Computed values

crystal, space group, system, method, remark, result
ZrAl, Cmcm, Al on Zr's site paired with one Zr vacancy, RPBE, not checked against measurements; its lowest form is Al vacancy plus 2 × Al on Zr's site, "pairing energy (Al vacancy and 2 × Al on Zr's site, positive = bound) 0.79 eV"
Hf on Mo's site beside an adatom of H in free-standing monolayer 2H-MoS2, -, -, DFT-HSE06, the same atoms are lower as another defect; not checked against measurements, "pairing energy (neutral defects, positive = bound) 1.54 eV"
vacancy of S beside a vacancy of S across the layer in free-standing monolayer 2H-WS2, -, -, rev-vdW-DF2, not checked against measurements, "pairing energy (neutral defects, positive = bound) 0.22 eV"
vacancy of B beside an adatom of H in free-standing monolayer h-BN, -, -, DFT-HSE06, not checked against measurements, "pairing energy (neutral defects, positive = bound) 5.15 eV"
free-standing 2H-MoTe2 ML with Re at one Mo site and an H atom adsorbed beside it, -, -, rev-vdW-DF2, the same atoms are lower as another defect; not checked against measurements, "pairing energy (neutral defects, positive = bound) 0.16 eV"
Ir on Pt's site beside a vacancy of Se in free-standing monolayer 1T-PtSe2, -, -, rev-vdW-DF2, depends on the cell's size; not checked against measurements, "pairing energy (neutral defects, positive = bound) 0.22 eV"
cobalt disilicide, "Fm-3m, No. 225", substitutional Co on the Si sublattice paired with a single Si vacancy, RPBE, not checked against measurements; its lowest form is 2 × Si vacancy plus Co interstitial, "pairing energy (2 × Si vacancy and Co interstitial, positive = bound) 0.81 eV"
Mo5Si3, I4/mcm, Si on Mo's site paired with one Mo vacancy, RPBE, not checked against measurements, "pairing energy (Mo vacancy and Si on Mo's site, positive = bound) -0.22 eV"
Al3Zr, Pm-3m, Zr on Al's site paired with one Al vacancy, DFT-r2SCAN, not checked against measurements, "pairing energy (Al vacancy and Zr on Al's site, positive = bound) -0.06 eV"
zirconium disilicide, "Cmcm, No. 63", substitutional Si on the Zr sublattice paired with a single Zr vacancy, RPBE, not checked against measurements, "pairing energy (Zr vacancy and Si on Zr's site, positive = bound) 0.02 eV"
"Mo_Se adjacent to V_Se in the same Se plane, free-standing 2H-MoSe2 single layer", -, -, r²SCAN+rVV10, not checked against measurements, "pairing energy (neutral defects, positive = bound) 0.61 eV"
ditantalum silicide, "I4/mcm, No. 140", V_Ta-V_Si divacancy, DFT-r2SCAN, not checked against measurements, "pairing energy (Si vacancy and Ta vacancy, positive = bound) 0.19 eV"
iridium, "Fm-3m, No. 225", V_Ir–V_Ir divacancy, RPBE, not checked against measurements, "pairing energy (2 × Ir vacancy, positive = bound) 0.02 eV"
LiAl, Fd-3m, Al on Li's site paired with one Li vacancy, DFT-PBEsol, not checked against measurements, "pairing energy (Li vacancy and Al on Li's site, positive = bound) 0.05 eV"
"Cl_Se adjacent to V_Se in the same Se plane, free-standing 2H-WSe2 single layer", -, -, rev-vdW-DF2, not checked against measurements, "pairing energy (neutral defects, positive = bound) 0.51 eV"
ScAl, "Pm-3m, No. 221", substitutional Al on the Sc sublattice paired with a single Sc vacancy, DFT-PBEsol, not checked against measurements, "pairing energy (Sc vacancy and Al on Sc's site, positive = bound) 0.24 eV"
rhodium silicide, "Pnma, No. 62", substitutional Rh on the Si sublattice paired with a single Si vacancy, RPBE, not checked against measurements, "pairing energy (Si vacancy and Rh on Si's site, positive = bound) 0.50 eV"
Cu3Al, "Pmmn, No. 59", "substitutional Al on the Cu sublattice paired with a single Cu vacancy, cell chosen so that a < b", DFT-r2SCAN, not checked against measurements, "pairing energy (Cu vacancy and Al on Cu's site, positive = bound) 0.04 eV"
In on Sn's site beside a vacancy of S in free-standing monolayer 1T-SnS2, -, -, rev-vdW-DF2, not checked against measurements, "pairing energy (neutral defects, positive = bound) 1.15 eV"
Rh2Si, "Pnma, No. 62", substitutional Si on the Rh sublattice paired with a single Rh vacancy, RPBE, not checked against measurements, "pairing energy (Rh vacancy and Si on Rh's site, positive = bound) 0.27 eV"